## amorphous phase of GeS$_2$, reaction Ge-S + NH3 → Ge-NH2 + H-S of one molecule with one Ge-S bond, at a typical Ge–S–Ge linkage of 100°, breaking bond 2.22 Å, target Ge bonded to 4 S, leaving S to 2 Ge
r2SCAN+rVV10 results
remark: not checked against measurements; a learned potential made the glass; other bonds change too
pre-reactive complex energy relative to the separated reactants (free molecule and empty glass): -0.11 eV

## SiOₓ (amorphous, x = 1.75, cell formula Si$_{40}$O$_{70}$), reaction Si-Si + NH3 → Si-NH2 + H-Si of one molecule with one Si-Si bond, reaction at one typical bond 2.31 Å long, with 3 O and 1 Si around the attacked silicon and 3 O and 1 Si around the outgoing one, whose remaining bonds lie 104°, 112° and 113° from the reacting bond
r2SCAN on r2SCAN+rVV10 geometries results
remark: not checked against measurements; the glass is a bond-switching model; other bonds change too
pre-reactive complex energy relative to the separated reactants (free molecule and empty glass): 0.68 eV

## B-doped silica glass with B/Si = 4/15 (simulated as Si$_{30}$B$_8$O$_{72}$), reaction Si-O + HCl → Si-Cl + H-O of one molecule with one Si-O bond, at a typical Si–O–Si linkage of 130°, breaking bond 1.62 Å, target Si bonded to 4 O, leaving O to 2 Si
r2SCAN+rVV10 results
remark: not checked against measurements; the glass is a bond-switching model
pre-reactive complex energy relative to the separated reactants (free molecule and empty glass): 0.61 eV

## phosphosilicate glass with one P to eight Si (modelled as Si32P4O74), reaction P=O + H2 → P(H)-OH of one molecule with one P=O bond, at one 1.45 Å bond picked as typical, with the attacked P bonded to O at 1.45, O at 1.57, O at 1.57 and O at 1.58 Å, and the double bond's O to 1 P
r2SCAN+rVV10 results
remark: not checked against measurements; the glass is a bond-switching model
pre-reactive complex energy relative to the separated reactants (free molecule and empty glass): -0.11 eV

## amorphous phase of SnO$_2$, reaction Sn-O + HBr → Sn-Br + H-O of one molecule with one Sn-O bond, for one representative 2.05 Å Sn–O bond, attacked Sn coordinated by 6 O, leaving O by 3 Sn, at 102° and 130° to the breaking bond
rev-vdW-DF2 on r2SCAN+rVV10 geometries results
remark: not checked against measurements; a learned potential made the glass; other bonds change too; the search is unsure in glasses with a metal; includes a lasting rearrangement of the glass
pre-reactive complex energy relative to the separated reactants (free molecule and empty glass): 5.10 eV

## Si$_{27}$C$_{18}$O$_{45}$H$_{54}$ model of porous organosilicate glass (SiCOH) with two methyls for every three silicon atoms, reaction Si-CH3 + HBr → Si-Br + CH4 of one molecule with one Si-CH3 bond, one bond chosen as representative, 1.84 Å long, coordination 3 O + 1 C at the attacked Si and 3 H + 1 Si at the leaving C, angles to the bond at that C 110°, 111°, 112°
PBE0-D3(BJ) on r2SCAN+rVV10 geometries results
remark: not checked against measurements; the glass is a bond-switching model
pre-reactive complex energy relative to the separated reactants (free molecule and empty glass): -0.41 eV

## amorphous phase of Ta$_3$N$_5$, reaction Ta-N + CH3OH → Ta-OCH3 + H-N of one molecule with one Ta-N bond, for one 1.98 Å Ta–N bond chosen for its low-energy transition state, attacked Ta coordinated by 5 N, leaving N by 3 Ta, Ta–N–Ta angles 95° and 159° to that bond
r2SCAN+rVV10 results
remark: not checked against measurements; a learned potential made the glass; other bonds change too; the search is unsure in glasses with a metal
pre-reactive complex energy relative to the separated reactants (free molecule and empty glass): 0.54 eV

## hydrogenated amorphous silicon, with 10% H (modelled as H12Si108), reaction Si-H + NH3 → Si-NH2 + H2 of one molecule with one Si-H bond, at one 1.5 Å bond picked for a low transition state, with the attacked Si bonded to H at 1.50, Si at 2.32, Si at 2.36 and Si at 2.37 Å, and the leaving H to 1 Si
r2SCAN+rVV10 results
remark: not checked against measurements; a learned potential made the glass; some cells of the glass have a lower form
pre-reactive complex energy relative to the separated reactants (free molecule and empty glass): -0.13 eV

## amorphous SiC:H dielectric whose H atomic fraction is 42% (represented by Si$_{40}$C$_{44}$H$_{60}$), reaction Si-C + H2S → Si-SH + H-C of one molecule with one Si-C bond, attack at Si in 4-fold C coordination, breaking a typical 1.9 Å bond to C, which has 2 H and 2 Si nearest neighbors and bond angles of 106°, 108° and 109° with that bond
r2SCAN+rVV10 results
remark: not checked against measurements; the glass is a bond-switching model
pre-reactive complex energy relative to the separated reactants (free molecule and empty glass): 0.47 eV

## amorphous SrTiO3, reaction Ti-O + NH3 → Ti-NH2 + H-O of one molecule with one Ti-O bond, at one 1.78 Å bond picked as typical, with the attacked Ti bonded to 4 O, and the leaving O to 1 Ti and 3 Sr at angles of 99°, 108° and 133° to the bond
PBE0-D3(BJ) on r2SCAN+rVV10 geometries results
remark: not checked against measurements; a learned potential made the glass; other bonds change too; the search is unsure in glasses with a metal
pre-reactive complex energy relative to the separated reactants (free molecule and empty glass): 0.14 eV

## amorphous phase of Al$_3$O$_3$N, reaction Al-O + NH3 → Al-NH2 + H-O of one molecule with one Al-O bond, one site selected as typical, initial bond length 1.98 Å, attacked Al linked to 3 O and 2 N, leaving-group O to 3 Al at 88° and 123° to the bond being broken
r2SCAN+rVV10 results
remark: not checked against measurements; a learned potential made the glass; other bonds change too; the search is unsure in glasses with a metal
pre-reactive complex energy relative to the separated reactants (free molecule and empty glass): 2.89 eV

## amorphous GeSe, reaction Ge-Se + NH3 → Ge-NH2 + H-Se of one molecule with one Ge-Se bond, at one 2.43 Å bond picked for a low transition state, with the attacked Ge bonded to 2 Se and 2 Ge, and the leaving Se to 2 Ge at an angle of 94° to the bond
r2SCAN on r2SCAN+rVV10 geometries results
remark: not checked against measurements; a learned potential made the glass
pre-reactive complex energy relative to the separated reactants (free molecule and empty glass): -0.10 eV

## SiN:H (Si-rich, amorphous, H content 13 at.%, model Si$_{52}$N$_{56}$H$_{16}$), reaction Si-H + H2 → Si-H + H2 of one molecule with one Si-H bond, typical Si–H bond (1.49 Å), Si coordinated by 1 H + 1 N + 2 Si, leaving H bonded to 1 Si
rev-vdW-DF2 on r2SCAN+rVV10 geometries results
remark: not checked against measurements; the glass is a bond-switching model
pre-reactive complex energy relative to the separated reactants (free molecule and empty glass): 0.46 eV

## amorphous GeSe2, reaction Ge-Se + H2S → Ge-SH + H-Se of one molecule with one Ge-Se bond, at one 2.36 Å bond picked as typical, with the attacked Ge bonded to 4 Se, and the leaving Se to 2 Ge at an angle of 102° to the bond
rev-vdW-DF2 on r2SCAN+rVV10 geometries results
remark: not checked against measurements; a learned potential made the glass
pre-reactive complex energy relative to the separated reactants (free molecule and empty glass): 0.35 eV

## amorphous phase of InGaZnO$_4$, reaction Zn-O + H2S → Zn-SH + H-O of one molecule with one Zn-O bond, at one 1.97 Å bond picked for a low transition state and for a low product, with the attacked Zn bonded to 4 O, and the leaving O to 2 Zn and 2 In at angles of 84°, 113° and 166° to the bond
r2SCAN+rVV10 results
remark: not checked against measurements; a learned potential made the glass; other bonds change too; the search is unsure in glasses with a metal
pre-reactive complex energy relative to the separated reactants (free molecule and empty glass): 0.98 eV

## BPSG with an atomic ratio B:P:Si = 3:2:14 (modeled as Si$_{28}$B$_6$P$_4$O$_{75}$), reaction Si-O + HCl → Si-Cl + H-O of one molecule with one Si-O bond, for cleavage of one 1.61 Å bond selected for a low transition-state energy, where the attacked Si has 4 O neighbors and the departing O has 2 Si neighbors, with an Si–O–Si angle of 140°
rev-vdW-DF2 on r2SCAN+rVV10 geometries results
remark: not checked against measurements; the glass is a bond-switching model
pre-reactive complex energy relative to the separated reactants (free molecule and empty glass): 0.07 eV